When an In dangling bond (backed by two As and one O) with added OH near the interface of HfO2 on In-terminated InAs(001) (0.2 Å into the InAs from interface 1, the upper cation-terminated (001) face of InAs against HfO2) is calculated with DFT-r2SCAN (remark: one site in one model; the site was built around H, so may be tight; a lower structure may be missing; the passivant also bonds to other atoms; a nearby site is lower; a lower state of another sort isn't counted; not checked against measurements), the passivation reaction energy (negative if exothermic) exchanging atoms with O2 molecules and H2 molecules (Fermi level at mid-gap of InAs) is -2.84 eV and the passivation reaction energy (negative if exothermic) from H2O, releasing 1/2 H2 (Fermi level at mid-gap of InAs) is -0.36 eV.
We ran DFT-HSE06 on a Ga dangling bond (backed by three N) with added OH near the interface of Al2O3 on Al0.25Ga0.75N(0001) (0.8 Å into the Al0.25Ga0.75N from interface 1, the Ga face, (0001), of Al0.25Ga0.75N against Al2O3) (remark: one site in one model; the site was built around H, so may be tight; a lower structure may be missing; the passivant also bonds to other atoms; not checked against measurements) and found that its passivation reaction energy (negative if exothermic) exchanging atoms with O2 molecules and H2 molecules (Fermi level at mid-gap of Al0.25Ga0.75N) is -2.80 eV and its passivation reaction energy (negative if exothermic) from H2O, releasing 1/2 H2 (Fermi level at mid-gap of Al0.25Ga0.75N) is -0.18 eV.
When a Ge dangling bond (backed by two Ge and one O) with added OH near the interface of Al2O3 on Ge(001) (0.8 Å into the Ge from interface 1, the upper (001) face of Ge against Al2O3) is calculated with DFT-r2SCAN (remark: one site in one model; the site was built around H, so may be tight; a lower structure may be missing; the passivant also bonds to other atoms; not checked against measurements), the passivation reaction energy (negative if exothermic) exchanging atoms with O2 molecules and H2 molecules (Fermi level at mid-gap of Ge) is -3.51 eV and the defect passivation energy with H2O as the reactant and 1/2 H2 as the byproduct (Fermi energy at the center of the germanium bandgap, negative if exothermic) is -1.03 eV.
When a Si dangling bond (backed by two Si and one O) with added OH near the interface of La-doped HfO2/SiO2 on Si(001) (0.4 Å into the Si from interface 4, the lower (001) face of Si against SiO2) is calculated with DFT-HSE06 (remark: one site in one model; the site was built around H, so may be tight; a lower structure may be missing; not checked against measurements), the passivation reaction energy (negative if exothermic) exchanging atoms with O2 molecules and H2 molecules (Fermi level at mid-gap of Si) is -4.78 eV and the defect passivation energy with H2O as the reactant and 1/2 H2 as the byproduct (Fermi energy at the center of the silicon bandgap, negative if exothermic) is -2.16 eV.
We ran HISS on a Si dangling bond (backed by three Si, a centre of the Pb family) with added OH near the interface of SiO2 layer on Si(001) (model no. 3) (0.9 Å into the Si from interface 1) (remark: one site in one model; the site was built around H, so may be tight; a lower structure may be missing; includes a wider rearrangement of the stack; not checked against measurements) and found that its passivation reaction energy (negative if exothermic) exchanging atoms with O2 molecules and H2 molecules (Fermi level at mid-gap of Si) is -5.05 eV and its defect passivation energy with H2O as the reactant and 1/2 H2 as the byproduct (Fermi energy at the center of the silicon bandgap, negative if exothermic) is -2.29 eV.
We ran DFT-HSE06 on a Si dangling bond (backed by two O and one Ge) with added OH near the interface of SiO2 on Ge(001) (1.1 Å into the amorphous SiO2 from interface 2) (remark: one site in one model; the site was built around H, so may be tight; a lower structure may be missing; not checked against measurements) and found that its passivation reaction energy (negative if exothermic) exchanging atoms with O2 molecules and H2 molecules (Fermi level at mid-gap of Ge) is -4.22 eV and its defect passivation energy with H2O as the reactant and 1/2 H2 as the byproduct (Fermi energy at the center of the germanium bandgap, negative if exothermic) is -1.61 eV.
When a Ga dangling bond (backed by three N) with added OH near the interface of SiO2 on the polar faces of GaN (0.7 Å into the GaN from interface 1, the Ga face, (0001), of GaN against SiO2) is calculated with DFT-HSE06 (remark: one site in one model; the site was built around H, so may be tight; a lower structure may be missing; the defect moves or rebonds away from this site; not checked against measurements), the passivation reaction energy (negative if exothermic) exchanging atoms with O2 molecules and H2 molecules (Fermi level at mid-gap of GaN) is -3.85 eV and the passivation reaction energy (negative if exothermic) from H2O, releasing 1/2 H2 (Fermi level at mid-gap of GaN) is -1.23 eV.
We ran HISS on a C dangling bond (backed by three Si) with added OH near the interface of SiO2 on the polar faces of 4H-SiC (0.9 Å into the 4H-SiC from interface 2, the C face, (000-1), of 4H-SiC against SiO2) (remark: one site in one model; the site was built around H, so may be tight; a lower structure may be missing; not checked against measurements) and found that its passivation reaction energy (negative if exothermic) exchanging atoms with O2 molecules and H2 molecules (Fermi level at mid-gap of 4H-SiC) is -2.96 eV and its passivation reaction energy (negative if exothermic) from H2O, releasing 1/2 H2 (Fermi level at mid-gap of 4H-SiC) is -0.20 eV.
We ran DFT-HSE06 on a Si dangling bond (backed by two Si and one O) with added OH near the interface of HfO2 on Si(001) (0.6 Å into the Si from interface 2, the lower (001) face of Si against HfO2) (remark: one site in one model; the site was built around H, so may be tight; a lower structure may be missing; not checked against measurements) and found that its passivation reaction energy (negative if exothermic) exchanging atoms with O2 molecules and H2 molecules (Fermi level at mid-gap of Si) is -4.83 eV and its defect passivation energy with H2O as the reactant and 1/2 H2 as the byproduct (Fermi energy at the center of the silicon bandgap, negative if exothermic) is -2.22 eV.
When a Ga dangling bond (backed by two As and one O) with added OH near the interface of Al2O3 on cation-terminated In0.5Ga0.5As(001) (0.4 Å into the In0.5Ga0.5As from interface 1, the upper cation-terminated (001) face of In0.5Ga0.5As against Al2O3) is calculated with DFT-r2SCAN (remark: one site in one model; the site was built around H, so may be tight; a lower structure may be missing; not checked against measurements), the passivation reaction energy (negative if exothermic) exchanging atoms with O2 molecules and H2 molecules (Fermi level at mid-gap of In0.5Ga0.5As) is -3.31 eV and the passivation reaction energy (negative if exothermic) from H2O, releasing 1/2 H2 (Fermi level at mid-gap of In0.5Ga0.5As) is -0.82 eV.
When a Si dangling bond (backed by two Si and one Ge, a model of the Pb1 centre) with added OH near the interface of SiO2/Si0.75Ge0.25(001) strained to Si (1.0 Å into the Si0.75Ge0.25 from interface 1) is calculated with DFT-r2SCAN (remark: one site in one model; the site was built around H, so may be tight; a lower structure may be missing; not checked against measurements), the passivation reaction energy (negative if exothermic) exchanging atoms with O2 molecules and H2 molecules (Fermi level at mid-gap of Si0.75Ge0.25) is -3.86 eV and the passivation reaction energy (negative if exothermic) from H2O, releasing 1/2 H2 (Fermi level at mid-gap of Si0.75Ge0.25) is -1.38 eV.